Calculated properties

layer of adsorbed CH3C on silicon-terminated Mo3Si (110), simulation cell of 1.35 nm² in the surface plane by rev-vdW-DF2 (remark: not checked against measurements) => average formation energy per adsorbate at a coverage of 0.7 nm⁻², relative to gas-phase CH4 and H2 1.80 eV, average formation energy per adsorbate at a coverage of 3.0 nm⁻², relative to gas-phase CH4 and H2 1.77 eV, average formation energy per adsorbate at a coverage of 4.4 nm⁻², relative to gas-phase CH4 and H2 1.85 eV, average formation energy per adsorbate at a coverage of 5.9 nm⁻², relative to gas-phase CH4 and H2 1.91 eV, average formation energy per adsorbate at a coverage of 7.4 nm⁻², relative to gas-phase CH4 and H2 1.99 eV, average formation energy per adsorbate at a coverage of 8.9 nm⁻², relative to gas-phase CH4 and H2 2.14 eV
adlayer of OH on Al-terminated γ-TiAl(110), simulation cell of 1.37 nm² in the surface plane by optB88-vdW//rev-vdW-DF2 (remark: not checked against measurements; the surface itself rearranges; lies above a mixture of thinner and denser layers in rev-vdW-DF2) => average formation energy per adsorbate at a coverage of 4.4 nm⁻², relative to gas-phase H2O and H2 -1.54 eV, average formation energy per adsorbate at a coverage of 6.6 nm⁻², relative to gas-phase H2O and H2 -1.55 eV
Al(CH3)/Mo(111), simulation cell of 1.2 nm² in the surface plane by r2SCAN+rVV10//rev-vdW-DF2 (remark: not checked against measurements) => average formation energy per adsorbate at a coverage of 0.8 nm⁻², relative to bulk Al and gas-phase CH4 and H2 -1.33 eV, average formation energy per adsorbate at a coverage of 2.5 nm⁻², relative to bulk Al and gas-phase CH4 and H2 -1.41 eV, average formation energy per adsorbate at a coverage of 4.2 nm⁻², relative to bulk Al and gas-phase CH4 and H2 -1.36 eV, average formation energy per adsorbate at a coverage of 5.8 nm⁻², relative to bulk Al and gas-phase CH4 and H2 -1.22 eV, average formation energy per adsorbate at a coverage of 6.7 nm⁻², relative to bulk Al and gas-phase CH4 and H2 -1.20 eV, average formation energy per adsorbate at a coverage of 8.3 nm⁻², relative to bulk Al and gas-phase CH4 and H2 -1.00 eV
layer of F(ads) on Si-terminated C49-TiSi2(021) (axis convention a < c < b), simulation cell of 1.36 nm² in the surface plane by optB88-vdW//rev-vdW-DF2 (remark: not checked against measurements) => average formation energy per adsorbate at a coverage of 0.7 nm⁻², relative to gas-phase F2 -4.08 eV, average formation energy per adsorbate at a coverage of 2.2 nm⁻², relative to gas-phase F2 -4.05 eV, average formation energy per adsorbate at a coverage of 3.7 nm⁻², relative to gas-phase F2 -4.04 eV
an adlayer of MeCp on Al/Sc-terminated Al3Sc(111), 1.16 nm² cell by r2SCAN+rVV10//rev-vdW-DF2 (remark: not checked against measurements) => average formation energy per adsorbate at a coverage of 0.9 nm⁻², relative to gas-phase CH4 and H2 5.69 eV, average formation energy per adsorbate at a coverage of 1.7 nm⁻², relative to gas-phase CH4 and H2 5.79 eV, average formation energy per adsorbate at a coverage of 2.6 nm⁻², relative to gas-phase CH4 and H2 5.94 eV
layer of surface-bound OH on (021)-oriented ZrSi2 with silicon termination (unit cell with c < a < b), simulation cell of 0.92 nm² in the surface plane by optB88-vdW//rev-vdW-DF2 (remark: not checked against measurements; the surface itself rearranges; at best metastable in rev-vdW-DF2; may be far too high, as forms that rebuild the surface were set aside) => average formation energy per adsorbate at a coverage of 17.5 nm⁻², relative to gas-phase H2O and H2 -1.10 eV
layer of adsorbed CH on silicon-terminated NbSi2 (10-12), simulation cell of 1.53 nm² in the surface plane by RPBE//rev-vdW-DF2 (remark: not checked against measurements) => average formation energy per adsorbate at a coverage of 0.7 nm⁻², relative to gas-phase CH4 and H2 1.12 eV, average formation energy per adsorbate at a coverage of 2.0 nm⁻², relative to gas-phase CH4 and H2 1.16 eV, average formation energy per adsorbate at a coverage of 3.9 nm⁻², relative to gas-phase CH4 and H2 1.35 eV, average formation energy per adsorbate at a coverage of 5.9 nm⁻², relative to gas-phase CH4 and H2 1.47 eV
an adlayer of Me-amd on Ni/Si-terminated NiSi(010) (axes b < a < c), 1.73 nm² cell, Me-amd: N,N'-dimethylacetamidinate by rev-vdW-DF2 (remark: not checked against measurements; a forced packing, past saturation) => average formation energy per adsorbate at a coverage of 4.0 nm⁻², relative to gas-phase CH4, NH3 and H2 3.33 eV
an adlayer of SiH3 on Cu(111), 0.9 nm² cell by rev-vdW-DF2 (remark: at best metastable in rev-vdW-DF2) => average formation energy per adsorbate at a coverage of 8.9 nm⁻², relative to gas-phase SiH4 and H2 0.01 eV
layer of O adatoms on the Si-terminated TiSi(210) surface (b < c < a setting), simulation cell of 0.97 nm² in the surface plane by r2SCAN+rVV10//rev-vdW-DF2 (remark: not checked against measurements; the surface itself rearranges; may be too high, as it was run without spin) => average formation energy per adsorbate at a coverage of 10.3 nm⁻², relative to gas-phase O2 -4.00 eV, average formation energy per adsorbate at a coverage of 12.3 nm⁻², relative to gas-phase O2 -3.93 eV, average formation energy per adsorbate at a coverage of 14.4 nm⁻², relative to gas-phase O2 -3.93 eV
an adlayer of acac on Al/Ir-terminated IrAl(110), 1.02 nm² cell, acac: acetylacetonate by optB88-vdW//rev-vdW-DF2 (remark: not checked against measurements; lies above a mixture of thinner and denser layers in rev-vdW-DF2) => average formation energy per adsorbate at a coverage of 3.9 nm⁻², relative to gas-phase CH4, H2O and H2 4.33 eV
an adlayer of C2H5 on Ru(10-11), 0.93 nm² cell by optB88-vdW//rev-vdW-DF2 (remark: at best metastable in rev-vdW-DF2; a forced packing, past saturation) => average formation energy per adsorbate at a coverage of 10.8 nm⁻², relative to gas-phase CH4 and H2 2.12 eV
NH/IrSi(011), Si-terminated (axes b < a < c), simulation cell of 1.57 nm² in the surface plane by rev-vdW-DF2 (remark: not checked against measurements; the surface itself rearranges; at best metastable in rev-vdW-DF2; the thin slab's top layer has slid) => average formation energy per adsorbate at a coverage of 17.8 nm⁻², relative to gas-phase NH3 and H2 0.78 eV
N/MoSi2(10-11) (atomic adlayer, Si-terminated hexagonal-phase substrate), simulation cell of 1.07 nm² in the surface plane by RPBE//rev-vdW-DF2 (remark: not checked against measurements; the surface itself rearranges; lies above a mixture of thinner and denser layers in rev-vdW-DF2) => average formation energy per adsorbate at a coverage of 5.6 nm⁻², relative to gas-phase N2 -0.19 eV, average formation energy per adsorbate at a coverage of 7.5 nm⁻², relative to gas-phase N2 -0.27 eV, average formation energy per adsorbate at a coverage of 9.4 nm⁻², relative to gas-phase N2 -0.43 eV, average formation energy per adsorbate at a coverage of 11.2 nm⁻², relative to gas-phase N2 -0.46 eV, average formation energy per adsorbate at a coverage of 13.1 nm⁻², relative to gas-phase N2 -0.49 eV
SiCl/W(110), simulation cell of 1.14 nm² in the surface plane by optB88-vdW//rev-vdW-DF2 (remark: at best metastable in rev-vdW-DF2; a forced packing, past saturation; lies above a mixture of thinner and denser layers in rev-vdW-DF2) => average formation energy per adsorbate at a coverage of 11.4 nm⁻², relative to gas-phase SiH4, HCl and H2 -1.65 eV, average formation energy per adsorbate at a coverage of 13.2 nm⁻², relative to gas-phase SiH4, HCl and H2 -0.94 eV
adsorbed CN on the Co/Si-terminated (110) surface of CoSi2, simulation cell of 1.21 nm² in the surface plane by r2SCAN+rVV10//rev-vdW-DF2 (remark: not checked against measurements) => average formation energy per adsorbate at a coverage of 0.8 nm⁻², relative to gas-phase CH4, NH3 and H2 2.47 eV, average formation energy per adsorbate at a coverage of 3.3 nm⁻², relative to gas-phase CH4, NH3 and H2 2.57 eV, average formation energy per adsorbate at a coverage of 4.9 nm⁻², relative to gas-phase CH4, NH3 and H2 2.54 eV, average formation energy per adsorbate at a coverage of 6.6 nm⁻², relative to gas-phase CH4, NH3 and H2 2.65 eV, average formation energy per adsorbate at a coverage of 8.2 nm⁻², relative to gas-phase CH4, NH3 and H2 2.78 eV, average formation energy per adsorbate at a coverage of 9.9 nm⁻², relative to gas-phase CH4, NH3 and H2 2.96 eV